First-principles data

At the r²SCAN, averaged at 300 K level, BeGeN2 in Pmc21 shows a mean hole effective mass m_h* of 1.18 m_e.
At the r²SCAN+rVV10, averaged at 300 K level, SiPCl in Pmn21 shows a mean hole effective mass m_h* of 1.59 m_e.
According to a calculation of effective masses (r²SCAN on HSE06's structure, without spin-orbit coupling), In2C3N6 in C2/m has a mean hole effective mass m_h* of 1.67 m_e, a conduction-band density of states effective mass of 4.08 m_e, an electron effective mass in the lightest direction of 0.37 m_e, a heaviest principal electron mass of 24.42 m_e, an energy separation to the next conduction band at the CBM of 1.44 eV and a valence-band DOS effective mass of 7.09 m_e.
According to r²SCAN+rVV10, averaged at 300 K, Mg5SiSb2 in R-3m has a mean hole effective mass m_h* of 0.32 m_e.
At the r²SCAN+rVV10, averaged at 300 K level, Zn2GeSiAs4 in P2221 shows a mean hole effective mass m_h* of 0.33 m_e.
According to a calculation of effective masses (r²SCAN on HSE06's structure, without spin-orbit coupling), chalcopyrite FeAgSe2 in I-42d has a mean hole effective mass m_h* of 0.87 m_e, a hole effective mass in the lightest direction of 0.80 m_e, an effective hole mass m_h* along the direction of largest mass of 1.06 m_e, a valence-band DOS effective mass of 1.35 m_e, an energy separation to the next band at the valence band maximum of 0.14 eV and a minimum energy spacing between the highest and second-highest valence bands near the band edge of 0.05 eV.
At the r²SCAN+rVV10, averaged at 300 K level, CrAgS2 in R3m shows a mean hole effective mass m_h* of 2.02 m_e.
According to r²SCAN+rVV10, averaged at 300 K, CaNaIBr2 in C2/m has a mean hole effective mass m_h* of 15.91 m_e.